Crystal & Space group & System & Method & Remark & Frequency below which phonons contribute 50% of κL [THz] & MFP below which phonons contribute 50% of the lattice thermal conductivity [nm] \\
\hline
MgO & - & Co_Mg center, charge state +1, free-carrier scattering neglected, defect concentration 1 × 10²⁰ cm⁻³, T = 300 K, RTA & HSE06 (partly with r²SCAN force constants) + T-matrix and Boltzmann transport & the same calculation in r2SCAN missed its lab check on dopants that give free carriers; the defect's scattering is probably a little low & 5.9 & 36 \\
AlN & - & vacancy on N's site, charge state +3, free-carrier scattering neglected, defect concentration 1 × 10²⁰ cm⁻³, T = 300 K, RTA & r²SCAN + T-matrix and Boltzmann transport & this method missed its lab check on dopants that give free carriers; the defect's scattering is probably a little low; a lower structure may have been missed; this charge state may not be the stable one & 3.1 & 590 \\
zincblende BP & - & C_P center, charge state -1, free-carrier scattering neglected, defect concentration 1 × 10²⁰ cm⁻³, T = 300 K, RTA & r²SCAN + T-matrix and Boltzmann transport & this method missed its lab check on dopants that give free carriers & 4.8 & 720 \\
ZnInGaO4 & R3m & Be on Ga's site, ordered model, charge -1, no free-carrier scattering, 1e20 defects/cm³, 300 K, relaxation-time approximation & PBEsol (partly with r²SCAN force constants) + T-matrix and Boltzmann transport & the same calculation in r2SCAN missed its lab check on dopants that give free carriers; the defect's scattering is probably a little low; the real, disordered material conducts heat much less well & 1.4 & 240 \\
3C-SiC & F-43m & interstitial O, neutral, 1e20 defects/cm³, 300 K, relaxation-time approximation & r²SCAN + T-matrix and Boltzmann transport & this method missed its lab check; rough, as an atom is too loosely held to be harmonic & 3.7 & 840 \\
zinc-blende GaAs & F-43m & interstitial Cu, charge +1, no free-carrier scattering, 1e20 defects/cm³, 300 K, relaxation-time approximation & HSE06 (partly with r²SCAN force constants) + T-matrix and Boltzmann transport & the same calculation in r2SCAN missed its lab check on dopants that give free carriers; the defect's scattering is probably a little low; rough, as it relaxed to another structure than r2SCAN's; that move may be an artifact of one k-point & 1.8 & 110 \\
zinc-blende AlAs & F-43m & Zn on Al's site, charge -1, no free-carrier scattering, 1e20 defects/cm³, 300 K, relaxation-time approximation & r²SCAN + T-matrix and Boltzmann transport & this method missed its lab check on dopants that give free carriers; the defect's scattering is probably a little low & 1.8 & 290 \\
c-In2O3 & - & Cu_i center, charge state +1, free-carrier scattering neglected, defect concentration 1 × 10²⁰ cm⁻³, T = 300 K, RTA & PBEsol (partly with r²SCAN force constants) + T-matrix and Boltzmann transport & the same calculation in r2SCAN missed its lab check on dopants that give free carriers; the defect's scattering is probably a little low; rough, as an atom is too loosely held to be harmonic & 2.0 & 30 \\